Computed values

[hybrid DFT (HSE06)] orthorhombic YF₃, Ni(Y) (remark: this charge state isn't settled): nearest-neighbor Ni-F distance (charge state -3) = 1.83 angstrom, Δr(Ni) from the lattice site, q = -3 = 1.60 angstrom